Task: estimate the r2SCAN+rVV10 result for tetrakis(dimethylamido)hafnium adsorbed on a full inhibitor layer of imidazole (bound by imidazole + OH* → C3H3N2* + H2O; 3.3 per nm²), less one molecule per cell, on a-HfO2 with an OH site density of 6.7 sites/nm² (1.19 nm² surface unit cell) (remark: a better pose may have been missed; one patch of a glass that a learned potential made).
Answer: shortest adsorbate–surface H–Hf distance (H of the adsorbate, Hf of the surface) 2.62 Å, vertical distance of the precursor's Hf above the undisturbed layer's highest heavy atom -0.1 Å and sum of the Bader net atomic charges over the adsorbed molecule 0.00 e